Task: estimate the optB88-vdW//r2SCAN+rVV10 result for the reaction O-H* + MoCl5 → O-MoCl4* + HCl at a full inhibitor layer of aniline (bound by aniline + OH* → C6H6N* + H2O; 2.7 per nm²) on a-TiO2 slab with 4.1 surface OH per nm² (1.46 nm² cell) (remark: not checked against measurements; one patch of a glass that a learned potential made).
Answer: overall reaction energy, separated reactants to separated products -0.29 eV

Task: estimate the r2SCAN-D4/SMD//B3LYP-D4 with no outer waters result for the aqueous conversion of [Ce(C2H4NO2)2(H2O)5]⁺ (tricapped trigonal prismatic, doublet, ligand bound by 2 amine N and 2 carboxyl O) to [Ce(C2H4NO2)2(H2O)4]⁺ (square antiprismatic, doublet, ligand bound by 2 amine N and 2 carboxyl O) (balanced by liquid water; ligand, in any protonation state: glycinate) (remark: not checked against measurements; Ce's f orbital was held fixed, which can move it by several kJ/mol).
Answer: standard-state Gibbs free energy change (25 °C) -6.1 kJ/mol

Q: What does DD-r2SCAN give for Co on Si's site in diamond cubic Si (Fd-3m) (in its lowest form at each charge)?
A: The defect relaxation volume in charge state -1 at EF = E_VBM is -4.1 Å³, the relaxation volume (charge state -1, electron reservoir at the CBM) is -1.4 Å³, the min. slope of formation energy vs. (001) biaxial tensile strain across orientational variants of the defect, q = -1, EF = VBM is -54 meV/%, the largest (most positive) strain derivative of the formation energy among defect orientations, (001) biaxial tension, charge state -1, Fermi level at the valence band maximum is 75 meV/%, the strain sensitivity of the defect formation energy under [110] uniaxial tensile stress, signed minimum over orientations (q = -1, Fermi level at VBM) is -25 meV/% and the maximum strain derivative of the defect formation energy over orientations, uniaxial tension along [110], charge state -1, Fermi level at the VBM is 35 meV/%.

Task: estimate the r²SCAN result for an O atom (bonded to 1 In and 3 Zn; 2.83 Å from the defect) at interstitial H (charge -1; as a hydroxyl; nearest metals Zn at 2.3 Å, Zn at 2.5 Å, In at 2.8 Å, In at 2.8 Å and Zn at 2.9 Å) in amorphous In-Ga-Zn-O (In:Ga:Zn = 3:1:2) (remark: not checked against measurements; a learned potential made the glass; it may ionize in a larger cell; metals trap two of the electrons, and in HSE06 such forms are almost never as stable as charge +1; without the cell's charged background, about 0.2 eV higher per unit of positive charge; with the core hole its sign may differ).
Answer: initial-state contribution to the O 1s binding energy shift from the average over O atoms in the defect-free film 0.06 eV and O 1s binding energy shift in the initial-state approximation, relative to the same atom without the defect 0.07 eV